Computed values

w-CoO(0001) with a bridging OH density of 5.7 × 10¹⁴ cm⁻² (Co native oxide model), reaction [C4H9O3P]H* + Hf(NMe2)4 → [C4H9O3P]Hf(NMe2)3* + HNMe2 (Hf(NMe2)4 = tetrakis(dimethylamido)hafnium) at a full inhibitor layer of butylphosphonic acid (bound by BuPO3H2 → PC4H10O3* + H*; 2.8 per nm²), A = 1.40 nm² per cell by optB88-vdW//r2SCAN+rVV10 (remark: not checked against measurements; a chelated product may be lower; a surface atom is drawn up, over an unknown barrier; this method nearly closes the oxide's gap) => reaction energy from the separated reactants to the adsorbed products -2.75 eV, reaction energy from the separated reactants to the separated products -1.90 eV
bare W(110), reaction Ta(NtBu)(NMe2)3 → Ta(NtBu)(NMe2)2* + NMe2* (Ta(NtBu)(NMe2)3 = (tert-butylimido)tris(dimethylamido)tantalum) at a full inhibitor layer of butanethiol (bound by BuSH → C4H9S* + ½ H2; 6.1 per nm²), 1.48 nm² cell, gas at 10 Pa by transition-state theory on rev-vdW-DF2//r2SCAN+rVV10 (remark: not checked against measurements; from a constrained structure, not a true saddle; with estimated vibrations) => log k (base 10, k in s⁻¹) for the surface reaction from the adsorbed state at 250 °C -78.2
amorphous MoO3 with an OH density of 4.1 nm⁻², as a model of native Mo oxide, reaction O-[C4H12NSi]* + MoCl5 → O-MoCl4* + [C4H12NSi]Cl at a full inhibitor layer of bis(dimethylamino)dimethylsilane (bound by SiMe2(NMe2)2 + H* → SiC4H12N* + C2H7N; 2.0 per nm²), lateral cell area 1.46 nm², under 10 Pa of gas by transition-state theory on rev-vdW-DF2//r2SCAN+rVV10 (remark: not checked against measurements; a structure isn't fully relaxed; one patch of a glass that a learned potential made; with estimated vibrations) => log10 of the net rate per site in s⁻¹ at 250 °C, for this reaction in the absence of competing ones -3.3, log10 of the net rate per site in s⁻¹ at 400 °C, for this reaction in the absence of competing ones -2.9, log10 of the net rate per site in s⁻¹ at 550 °C, for this reaction in the absence of competing ones -2.6
Si0.5Ge0.5(100)-(2×1), with one H on each dimer atom, reaction GeCl4 → GeCl3* + Cl*, 1.22 nm² cell by optB88-vdW//r2SCAN+rVV10 (remark: r2SCAN+rVV10 missed its lab check on barriers; one random arrangement of the alloy; other bonds change too) => activation barrier from the adsorbed state 1.40 eV, apparent barrier (transition state vs. separated reactants) 0.94 eV
amorphous SiO2 with 4.1 OH per 100 Å² of surface, MoCl5 adsorbed on a full inhibitor layer of benzoic acid (bound by PhCOOH + OH* → C7H5O2* + H2O; 3.4 per nm²), less one molecule per cell,, A = 1.45 nm² per cell by rev-vdW-DF2//r2SCAN+rVV10 (remark: not checked against measurements; one patch of a glass that a learned potential made; the slab has a lower form) => molecular adsorption energy (negative if bound) -1.17 eV
clean Cu(111) surface, reaction [C6H6N]* + Ru(EtCp)(NC4H4) → EtCp* + [C6H6N]Ru(NC4H4) (Ru(EtCp)(NC4H4) = (ethylcyclopentadienyl)(pyrrolyl)ruthenium) at a full inhibitor layer of aniline (bound by aniline → C6H6N* + ½ H2; 5.4 per nm²), A = 1.48 nm² per cell by optB88-vdW//r2SCAN+rVV10 (remark: not checked against measurements; a surface atom is drawn up, over an unknown barrier) => reaction energy from the separated reactants to the separated products 3.93 eV
bare TiN(100) surface, reaction MoO2Cl2 → MoO2Cl2* (between the inhibitors) at a full inhibitor layer of p-toluidine (bound by toluidine → C7H8N* + ½ H2; 5.6 per nm²), less one molecule per cell,, lateral cell area 1.78 nm², under 10 Pa of gas by transition-state theory on r2SCAN+rVV10 (remark: not checked against measurements; from a constrained structure, not a true saddle; the top may be a constrained point on the way into the layer; with estimated vibrations) => log10 of the net rate per site in s⁻¹ at 250 °C, for this reaction in the absence of competing ones -10.7, log10 of the net rate per site in s⁻¹ at 400 °C, for this reaction in the absence of competing ones -8.7, log10 of the net rate per site in s⁻¹ at 550 °C, for this reaction in the absence of competing ones -7.4
amorphous HfO2 with 6.7 OH per 100 Å² of surface, reaction C7H8N* + H* → toluidine at a full inhibitor layer of p-toluidine (bound by toluidine + OH* → C7H8N* + H2O; 4.2 per nm²), A = 1.19 nm² per cell by transition-state theory on rev-vdW-DF2//r2SCAN+rVV10 (remark: r2SCAN+rVV10 missed its lab check on layers' densities and losses; one patch of a glass that a learned potential made) => Arrhenius activation energy in the forward direction at 250 °C 0.51 eV, log10 of the forward rate coefficient in s⁻¹ at 250 °C 8.1, log kb (base 10, backward reaction, s⁻¹) at 250 °C 11.1, Ea,des of the gaseous product at 250 °C (Arrhenius) 0.88 eV, lg(k_des/s⁻¹) for gaseous product desorption, T = 250 °C 10.5
clean Ru(0001) surface, reaction [C5H14NSi]* + HfCp2Me2 → Me* + [C5H14NSi]Hf(C5H5)2Me* (HfCp2Me2 = bis(cyclopentadienyl)dimethylhafnium) at a full inhibitor layer of (dimethylamino)trimethylsilane (bound by SiMe3(NMe2) → SiC5H14N* + ½ H2; 1.9 per nm²), less one molecule per cell,, A = 1.57 nm² per cell by optB88-vdW//r2SCAN+rVV10 (remark: not checked against measurements) => reaction energy from the separated reactants to the adsorbed products -0.25 eV
β-phase Si3N4 (0001) facet with areal densities [Si-H] = 6.0 nm⁻² and [NH] = 6.0 nm⁻², reaction N-H* + RuCp2 → N-Ru(C5H5)* + CpH (RuCp2 = bis(cyclopentadienyl)ruthenium), lateral cell area 1.50 nm², under 10 Pa of gas by transition-state theory on optB88-vdW//r2SCAN+rVV10 (remark: r2SCAN+rVV10 missed its lab check on sticking probabilities; with estimated vibrations) => log k (base 10, k in s⁻¹) for the surface reaction from the adsorbed state at 250 °C -14.8
bare Co(0001), reaction Ru(tmm)(CO)3 → Ru(tmm)(CO)2* + CO* (Ru(tmm)(CO)3 = tricarbonyl(trimethylenemethane)ruthenium) at a full inhibitor layer of butanal (bound by butanal → C4H7O* + ½ H2; 6.1 per nm²), less one molecule per cell,, 1.47 nm² cell, gas at 10 Pa by transition-state theory on optB88-vdW//r2SCAN+rVV10 (remark: not checked against measurements; a spectator ligand has slipped on or left its metal; from a constrained structure, not a true saddle; the inhibitors move aside, over an unknown barrier; the product can fall back, so it assumes a further step that takes 1 s; the reference layer relaxed to a lower form; the top may be a constrained point on the way into the layer; with estimated vibrations) => log10 of the net rate per site in s⁻¹ at 150 °C, for this reaction in the absence of competing ones -28.6, log10 of the net rate per site in s⁻¹ at 250 °C, for this reaction in the absence of competing ones -23.5, log10 of the net rate per site in s⁻¹ at 350 °C, for this reaction in the absence of competing ones -20.0
clean Mo(110) surface, MoCl5 adsorbed on a full inhibitor layer of phenylphosphonic acid (bound by PhPO3H2 → PC6H6O3* + ½ H2; 2.0 per nm²), less one molecule per cell,, A = 1.54 nm² per cell by transition-state theory on r2SCAN+rVV10 (remark: not checked against measurements; with estimated vibrations) => Arrhenius E_des for intact molecular desorption at 400 °C 7.12 eV, lg(A/s⁻¹) for desorption of the undissociated molecule, T = 400 °C 18.1, log10 of the molecular desorption rate constant in s⁻¹ at 250 °C -50.5, log10 of the molecular desorption rate constant in s⁻¹ at 400 °C -35.2, log10 of the molecular desorption rate constant in s⁻¹ at 550 °C -25.5